Compound  Symmetry  Theory  Remark  Energy of mixing from HgMoIr2 and HgMoNi2 in the P4/mmm structure [meV/atom]
Hg2Mo2Ni3Ir  #107  optB88-vdW  doubtful: it includes the strain energy of another functional's geometry  -0.224